DFT results

Q: What does DFT-r2SCAN give for La5Cu4GaAl15 [I4mm, tetragonal]?
A: The n(Ga 4s) per atom summed over filled states is 1.0, the occupied Ga 4s band center relative to the Fermi level is -7.45 eV, the n(Ga 4p) per atom summed over filled states is 2.3, the occupied Ga 4p band center relative to the Fermi level is -3.38 eV, the n(Al 3p) per atom summed over filled states is 2.2 and the occupied Al 3p band center relative to the Fermi level is -3.11 eV.